| Compound | Space group | System | Theory | Remark | Result |
|---|---|---|---|---|---|
| GdLuTi4Ir4 | Cmmm | - | DFT (PBEsol) | - | bulk modulus K 158 GPa |
| tetragonal SrAc₂S₂H₄(100) surface | I4/mmm | t_film = 8.3 Å | DFT (PBEsol) | - | ionization energy 3.82 eV |
| Hf4Ti3CN6 | R3m | S substituting for N (site 2 of 6), 16.7% S | v2-sregTM | - | electronic DOS in a window of about ±0.4 eV centered on the Fermi energy 0.380 states/eV per atom |
| rhombohedral Ru₃PtGa₄(101̄0) surface | R3̄m | t_film = 3.7 Å | DFT (PBEsol) | - | electronic DOS in a window of about ±0.2 eV centered on the Fermi energy 0.696 states/eV per atom |
| tetragonal Ba₂NiN₂(001) surface | I4/mmm | t_film = 18.9 Å | optB86b-vdW+U | - | magnetic moment 0.40 μ_B/atom |
| trigonal BaIrGaO₆ | P312 | - | r2SCAN meta-GGA | - | electronic DOS in a window of about ±0.2 eV centered on the Fermi energy 0.521 states/eV per atom |
| triclinic Zr₅N₂ | P1̄ | neutral N-site vacancy (VN), calculated in a cell of 28 atoms | HISS | - | electronic DOS in a window of about ±0.4 eV centered on the Fermi energy 0.466 states/eV per atom |
| orthorhombic Ga₂SeS | Imm2 | 2D sheet, 1-layer slab | vdW-DF2 | - | electron effective mass 0.20 m₀ |
| monoclinic Co₃CuNi | Cm | - | PET-OMat-S (machine-learned potential) | - | E_form 0.08 eV per atom |
| β-MoB₂ | R3̄m | Ru substituting for Mo (RuMo), sublattice concentration 1/8 | r2SCAN meta-GGA | - | cell length a 3.007 Å; unit cell dimension c 20.85 Å; average nearest-neighbor distance at the 10-coordinate dopant site 2.348 Å; ΔV/V (per-atom volumes) -0.560 % |
| tetragonal Co₄Pt₅Ni(110) surface | P4/mmm | t_film = 7.5 Å | HSE06 hybrid DFT | doubtful: the cells may be in different spin or electronic states, so their differences needn't come from the stated change | electronic DOS in a window of about ±0.2 eV centered on the Fermi energy 0.341 states/eV per atom; spin polarization near the Fermi level -32.64 %; largest atomic spin magnetic moment 2.540 Bohr magnetons |
| tetragonal Ca₈As₅S | I4̄ | Sb substituting for As (SbAs) (site 2 of 2), sublattice concentration 1/10 | DFT (PBEsol) | - | electronic DOS in a window of about ±0.4 eV centered on the Fermi energy 0.440 states/eV per atom |
| hexagonal Ba₂AgHg₃Ga₆ | P6̄m2 | - | PET-MAD-S 1.6 (machine-learned potential) | - | highest phonon frequency at q = 0 for the cell used in the calculation 159.9 cm-1; alloy formation enthalpy from the P6/mmm parent compounds BaAg₂Ga₃ and BaHg₂Ga₃ 2.489 meV per atom |
| Pb2CGe | R3m | (11-20) surface, 8.1 Å film | r2SCAN meta-GGA | doubtful: the cells may differ in a second way, such as a distortion that only some of them made, so their differences needn't come from the stated change | ionization energy 3.89 eV |
| tetragonal MgMn₂Te₄ | I4₁/amd | neutral Mg-site vacancy (VMg), calculated in a cell of 28 atoms | HSE06 hybrid DFT | - | electronic DOS in a window of about ±0.4 eV centered on the Fermi energy 0.325 states/eV per atom; spin polarization near the Fermi level 94.35 %; cell spin magnetic moment 30 Bohr magnetons; largest atomic spin magnetic moment 4.429 Bohr magnetons |
| trigonal Ca₃ZnAl₃Ge₂ | P31m | Cu substituting for Ge (CuGe), sublattice concentration 1/6 | r²SCAN+SOC | doubtful: it includes the strain energy of another functional's geometry | substitutional energy 1.23 eV |